According to r2SCAN+rVV10 on r2SCAN geometries, the recoil ejection of SF2 from the surface of monolayer MoS₂ with 1.4 F per nm² added (center-of-mass impulse on SF₂ along the outward normal, with its S atom 1.35 Å below the highest atom and 3 S-Mo bonds to the substrate, cell area 1.40 nm², T = 0 K) (remark: not checked against measurements) has an unrelaxed removal energy of neutral SF₂ (all atoms fixed) of 3.18 eV.
According to r²SCAN, the recoil ejection of Si(CH3)3 from the surface of amorphous SiO₂ carrying 2.1 Me3SiO and 2.1 OH per square nanometre (Si(CH₃)₃ launched as a whole along the outward normal, its Si having 1 bond to surface O and lying 2.09 Å below the outermost atom, 1.45 nm² surface cell, T = 0 K) (remark: not checked against measurements; a learned potential made the glass) has an unrelaxed removal energy of neutral Si(CH₃)₃ (all atoms fixed) of 6.07 eV.
According to PBEsol on r2SCAN geometries, the recoil ejection of C from the surface of diamond(111), with one H on each top C atom (out-of-plane outward kick to C, surface bonds 4 C-C, 1.59 Å below the highest atom, 0.88 nm² cell, T 0 K) (remark: the same calculation in r2SCAN missed its lab check on differences between elements' cohesive energies) has a frozen-geometry removal energy E_rem of neutral C of 16.34 eV.
At the r²SCAN level, the recoil ejection of N from the surface of β-Si3N4(0001) with 6.0 Cl and 6.0 NH per nm² (kick along the outward normal to the N atom, which has 3 N-Si bonds to the surface and lies 1.73 Å below the highest atom, 1.50 nm² cell at 0 K) (remark: not checked against measurements) shows a frozen-geometry removal energy E_rem of neutral N of 10.95 eV.
According to HSE06 on r2SCAN geometries, the recoil ejection of H from the surface of initially clean asymmetric-dimer Si(100)-p(2×2) with HBr added to a coverage of 5.1 × 10¹⁴ cm⁻² (H atom 1.07 Å below the topmost atom, with 1 H-Si bond to the surface, recoil along the outward surface normal, 1.18 nm² cell, 0 K) (remark: the same calculation in r2SCAN missed its lab check on differences between elements' cohesive energies) has a frozen-geometry removal energy E_rem of neutral H of 3.57 eV.
At the RPBE on r2SCAN geometries level, the recoil ejection of Cl from the surface of α-Al₂O₃(0001), initially bare, with O replaced by 2 Cl at 2.9 per nm² (Cl bonded to 2 Al atoms of the slab and 0.24 Å lower than the highest atom, initial velocity along the outward normal, 1.37 nm² supercell, T = 0 K) (remark: not checked against measurements) shows a frozen-geometry removal energy E_rem of neutral Cl of 5.19 eV.
At the r²SCAN level, the recoil ejection of TiCl3 from the surface of clean TiN(100) after replacing N with 3 Cl at 5.6 nm⁻² (center-of-mass impulse on TiCl₃ along the outward normal, with its Ti atom 1.39 Å below the highest atom and 2 Ti-Cl bonds to the substrate, cell area 0.71 nm², T = 0 K) (remark: not checked against measurements) shows an unrelaxed removal energy of neutral TiCl₃ (all atoms fixed) of 2.80 eV.
According to HSE06 on r2SCAN geometries, the recoil ejection of OH from the surface of (101̄0) surface of GaN with one OH bonded to each surface Ga and one H bonded to each surface N (OH launched as a whole along the outward normal, its O having 1 bond to surface Ga and lying 0.48 Å below the outermost atom, 0.99 nm² surface cell, T = 0 K) (remark: not checked against measurements) has an unrelaxed removal energy of neutral OH (all atoms fixed) of 4.89 eV.
At the r2SCAN+rVV10 on r2SCAN geometries level, the recoil ejection of O from the surface of bare anatase TiO2(101) (O recoil perpendicular to and away from the surface, outermost site, 2 O–Ti surface bonds, cell area 1.16 nm², 0 K) (remark: not checked against measurements) shows a frozen-geometry removal energy E_rem of neutral O of 8.60 eV.
According to RPBE on r2SCAN geometries, the recoil ejection of MoH from the surface of H/Mo(110) at a coverage of 1.2 atoms/nm² (kick along the outward normal to the group MoH as a whole with ligands that it shared with its neighbours, which has 10 Mo-Mo and 2 H-Mo bonds to the surface and whose Mo lies 1.11 Å below the highest atom, 0.84 nm² cell at 0 K) (remark: the same calculation in r2SCAN missed its lab check on differences between elements' cohesive energies) has an unrelaxed removal energy of neutral MoH (all atoms fixed) of 7.89 eV.
According to RPBE on r2SCAN geometries, the recoil ejection of Zr from the surface of rearranged bare m-ZrO₂ (001) (Zr bonded to 5 O atoms of the slab and 0.92 Å lower than the highest atom, initial velocity along the outward normal, 1.07 nm² supercell, T = 0 K) (remark: not checked against measurements; the free atom's calculated spin isn't the real one's) has a frozen-geometry removal energy E_rem of neutral Zr of 20.68 eV.
According to PBEsol on r2SCAN geometries, the recoil ejection of N from the surface of clean VN(100) surface (N bonded to 5 V atoms of the slab and 0.09 Å lower than the highest atom, initial velocity along the outward normal, 0.67 nm² supercell, T = 0 K) (remark: not checked against measurements) has a frozen-geometry removal energy E_rem of neutral N of 7.80 eV.
According to PBEsol on r2SCAN geometries, the recoil ejection of O from the surface of O/Al(110) at a coverage of 6.7 atoms/nm² (O recoil perpendicular to and away from the surface, outermost site, 2 O–Al surface bonds, cell area 0.90 nm², 0 K) (remark: the same calculation in r2SCAN missed its lab check on differences between elements' cohesive energies) has a frozen-geometry removal energy E_rem of neutral O of 8.89 eV.
At the RPBE on r2SCAN geometries level, the recoil ejection of HfF4 from the surface of (001) face of monoclinic HfO₂, reconstructed while bare and then modified by replacing O with 2 F at 11.4 per nm² (kick away from the surface along its normal, on HfF₄ as a whole incl. bridging ligands, 2 Hf-O, 1 Hf-F and 4 F-Hf anchoring bonds, Hf 1.22 Å below the topmost atom, 1.06 nm² cell, 0 K) (remark: not checked against measurements) shows an unrelaxed removal energy of neutral HfF₄ (all atoms fixed) of 9.93 eV.
At the RPBE on r2SCAN geometries level, the recoil ejection of Cl from the surface of Cl/Cu(110) at a coverage of 8.4 atoms/nm² (Cl bonded to 3 Cu atoms of the slab and 0.41 Å lower than the highest atom, initial velocity along the outward normal, 0.72 nm² supercell, T = 0 K) (remark: the same calculation in r2SCAN missed its lab check on differences between elements' cohesive energies) shows a frozen-geometry removal energy E_rem of neutral Cl of 2.49 eV.